First-principles data

crystal & space group & system & method & remark & result \\
\hline
Li$_{2}$NaInCl$_{6}$ & R3 & (10-10) biaxial strain, ε = -1.6% & PET-OMat-S (machine-learned potential) & - & lowest ω$_{opt}$(Γ) (< 0 if imaginary) 77.71 cm-1 \\
ordered Si$_{0.5}$Ge$_{0.1}$Sn$_{0.4}$ & I-4m2 & - & PBEsol+D3(BJ) & without LO-TO splitting & maximum zone-center phonon frequency (no LO-TO splitting) 369 cm-1 \\
MgSn$_{2}$ & R32 & - & r2SCAN+rVV10 & doubtful & DOS within ~0.2 eV of E$_{F}$ 0.452 states/eV per atom \\
Hg1 Sc2 Se2 Te2 & C2 & (001) plane strained biaxially by +3% & GGA-PBEsol & - & volume per atom 32.7 A^3/atom \\
HfV2Rh9 & P-3m1 & - & HSE & - & theoretical energy gap 0.00 eV \\
Ru$_{2}$RhNiAl$_{4}$ & Pmm2 & -3% strain along [100], no Poisson relaxation & GGA-PBEsol & - & strain energy E$_{s}$ 13.28 meV atom⁻¹; σ (uniaxial, tension positive) -11.38 GPa \\
MgTiRhTl & F-43m & - & DD-r2SCANH & - & theoretical smallest direct gap 1.330 eV \\
V$_{4}$NbC$_{4}$ & I4/m & - & r²SCAN & - & theoretical density 6.154 g/cm^3; average distance from each atom to its closest neighbor 1.983 Å; cell parameter a 6.728 Å; cell parameter along the c axis 4.109 Å; ⟨d$_{NN}$⟩ (Nb site, 4-fold coordination) 2.168 Å \\
TaV$_{2}$SiC$_{4}$ & P3m1 & - & r²SCAN & - & lowest ω$_{opt}$(Γ) (< 0 if imaginary) 79.93 cm-1 \\
orthorhombic perovskite lanthanum gallate & - & - & r²SCAN & - & lowest ω$_{opt}$(Γ) (< 0 if imaginary) 66.17 cm-1; ε$_{∞}$ (isotropic average) 4.631; mean long-wavelength refractive index 2.152 \\
AlPS2Se2 & P1 & - & PET-OMAD-S (machine-learned potential) & - & formation energy -0.46 eV atom⁻¹ \\
MgAl2O4 & Cmcm & +2.25% uniaxial strain along [100], other dimensions held & HSE & - & theoretical smallest direct gap 6.941 eV \\